r2SCAN meta-GGA gives ZrTi₂Fe₂Cu (#107) a volume of 14 Å³ per atom. DFT (PBEsol) predicts that Hf4NiGe (I422) has a volume of 18 Å³ per atom. rev-vdW-DF2 predicts that Sb₂Te₂Se₃ (#12) (remark: doubtful) has a volume of 31 Å³ per atom. CHGNet 0.3.0 (machine-learned potential) gives MnCo₄Al₅ (#123) a volume of 12 Å³ per atom. SCAN predicts that In₂NbVO₈ (#82) has a volume of 11 Å³ per atom. SevenNet-0 (machine-learned potential) gives BaNiSnGe2 (I4mm) a volume of 23 Å³ per atom. r2SCAN meta-GGA predicts that nickel molybdate (#63) has a volume of 12 Å³ per atom. MACE-MPA-0 (machine-learned potential) gives ordered PbS₀.₅Se₀.₅ (#31) a volume of 29 Å³ per atom.